1. Pm-3m SrZrO3(100) on C2/m Al2O3(100): r2SCAN+rVV10 work of separation 2.00 J/m², shortest distance across 1.93 Å, interface dipole -1.61 eV
2. Mo(110)/rutile-structured SiO2(110): r2SCAN+rVV10 spacing 1.92 Å